First-principles data

Calculations on ordered Sn0.5Ge0.5S1.5Se0.5 (P1, no. 1) with DFT (LDA) yield a lowest optical phonon frequency at Γ (imaginary shown as negative) of 57.16 cm^-1.
With EAM (force field), we obtain for TiMo (Cmmm) (-2.4% uniaxial strain along [010]) (remark: doubtful: it relaxed to a cell whose proportions differ from the given one's by over 8%) a lowest optical phonon frequency at Γ (imaginary shown as negative) of 127.8 cm^-1.